DFT results

- surface reaction Si2H6* → SiH3SiH2* + H* over CoSi(100) (Co/Si termination) at an iPr-dad coverage of 0.6 per nm², 1.56 nm² cell, iPr-dad: 1,4-diisopropyl-1,4-diazabutadiene: r2SCAN+rVV10//rev-vdW-DF2 (remark: the same calculation in rev-vdW-DF2 missed its lab check on clean surfaces' barriers; the slab's lower magnetic state isn't used; the clean surface's value is doubtful; the clean surface's cell may differ in width) ΔEa,app (covered − clean), with gas-phase reference states -0.01 eV
- elementary step SiH3CH3* → CH3* + SiH3* on the Si-terminated C54-TiSi2(111) slab bearing 3.7 N(CH3)2 species per nm², 1.36 nm² of surface per periodic cell: rev-vdW-DF2 (remark: this method missed its lab check on clean surfaces' barriers; the layer rearranges into a higher form than its reference, and a lower one may exist; it binds differently on the clean surface) ΔEa,app (covered − clean), with gas-phase reference states 1.23 eV
- the reaction HCHO* → HCO* + H* on Ru(0001) precovered with 1.3 PhEt per nm², 1.59 nm² cell, PhEt: ethylbenzene: RPBE//rev-vdW-DF2 (remark: the clean surface's cell may differ in width) ΔEa,app (covered − clean), with gas-phase reference states 0.02 eV
- reaction CH3OH* → CH3* + OH* on Rh(111) precovered with 2.5 Me-amd per nm², 1.57 nm² cell, Me-amd: N,N'-dimethylacetamidinate: rev-vdW-DF2 (remark: this method missed its lab check on clean surfaces' barriers; the barrier may be too high, as the path starts above the reactants' lowest state; it binds differently on the clean surface; the clean surface's cell may differ in width) ΔEa,app (covered − clean), with gas-phase reference states 0.02 eV
- the reaction Ir(CH2CHCH2)3* + O* → Ir(CH2CHCH2)2(CH2CCH2)* + OH* on Ir(111) precovered with 7.4 O per nm², 1.61 nm² cell: optB88-vdW//rev-vdW-DF2 (remark: the same calculation in rev-vdW-DF2 missed its lab check on clean surfaces' barriers; the barrier may be too low, as DFT didn't follow the whole path; it binds differently on the clean surface; the clean surface's cell may differ in width) ΔEa,app (covered − clean), with gas-phase reference states 0.21 eV
- bond cleavage in HCOOH* to yield HCOO* and H* on Mo(321) with an acetylacetonate adlayer of 1.8 ligands nm⁻², 1.67 nm² cell, acac: acetylacetonate: optB88-vdW//rev-vdW-DF2 (remark: the same calculation in rev-vdW-DF2 missed its lab check on clean surfaces' barriers; the layer has a lower arrangement that the search missed; the clean surface's cell may differ in width) ΔEa,app (covered − clean), with gas-phase reference states -0.15 eV
- the reaction Ni(tmeda)Cl2* → NiCl2* + tmeda* on Ni/Si-terminated NiSi(111) precovered with 5.2 CH3 per nm², 1.54 nm² cell, tmeda: tetramethylethylenediamine: rev-vdW-DF2 (remark: this method missed its lab check on clean surfaces' barriers; the clean surface's value is doubtful; DFT didn't follow the whole path; it binds differently on the clean surface) ΔEa,app (covered − clean), with gas-phase reference states 2.19 eV
- reaction Ni(Me-amd)2* → Ni(CH3NC(CH3)NCH2)(Me-amd)* + H* on Al/Ni-terminated NiAl(110) precovered with 2.4 Me-amd per nm², 1.64 nm² cell, Me-amd: N,N'-dimethylacetamidinate: optB88-vdW//rev-vdW-DF2 (remark: the same calculation in rev-vdW-DF2 missed its lab check on clean surfaces' barriers; it binds differently on the clean surface) ΔEa,app (covered − clean), with gas-phase reference states 1.74 eV
- dissociation of SiHCl3* into SiHCl2* and Cl* on the Si-terminated (112) surface of tetragonal WSi2 precovered with 14.5 Si/nm², 1.24 nm² of surface per periodic cell: rev-vdW-DF2 (remark: this method missed its lab check on clean surfaces' barriers; the search may have missed a lower arrangement of the layer; the saddle is mainly another motion than the bond's breaking; it binds differently on the clean surface) ΔEa,app (covered − clean), with gas-phase reference states -0.17 eV
- reaction Ru(C6H6)(chd)* → Ru(cyclo[CCHCHCHCHCH])(chd)* + H* on Al-terminated RuAl(100) precovered with 14.9 Al per nm², 1.61 nm² cell, chd: 1,3-cyclohexadiene: optB88-vdW//rev-vdW-DF2 (remark: the same calculation in rev-vdW-DF2 missed its lab check on clean surfaces' barriers; the layer is metastable; it binds differently on the clean surface) ΔEa,app (covered − clean), with gas-phase reference states 0.16 eV